Calculations on monoclinic ordered Sn₀.₂₅Ge₀.₇₅Se in Pm (uniaxially strained by -1.5% along [010]) with rev-vdW-DF2 yield a lattice parameter a of 4.480 Å, a b of 3.904 Å, a c of 11.19 Å, a crystallographic density Dx of 5.536 g/cm3, a nearest-neighbor distance averaged over all atoms of 2.614 Å and a minimum first-shell distance around Ge of 2.569 Å.